At the RPBE//r²SCAN+rVV10 level, the reaction SiH2Cl2(g) → SiHCl2* + H* (dissociative adsorption) at the two atoms of the upper terrace's last dimer (bare Si and bare Si) on clean Si(001)-2×1 with rebonded SB steps (4.73 nm² cell) (remark: r2SCAN+rVV10 missed its lab check on barriers; the steps were kept buckled, though a level form with spins is lower in some methods) shows an activation energy with respect to the adsorbed reactant of 0.11 eV, an ETS relative to separated reactants of 0.35 eV, an energy barrier of the reverse step of 1.96 eV and an overall reaction barrier, maximum energy rise from any state to a subsequent state of 0.35 eV.

At the ωB97M-V//r²SCAN+rVV10 with a CCSD(T) cluster correction level, the etch step (*O)Si(CH3)3 + HCl(g) → *OH + SiCl(CH3)3(g) (HCl breaking the last Si-O back bond) on trimethylsilylated α-cristobalite SiO2(101) with 2.4 OSiMe3 and 2.4 OH per nm² (1.63 nm² cell) (remark: r2SCAN+rVV10 missed its lab check on barriers) shows a reaction barrier with respect to the adsorbed reactant of 1.89 eV, a transition state energy with respect to the separated reactants of 1.45 eV and a reverse activation energy from the adsorbed products of 1.81 eV.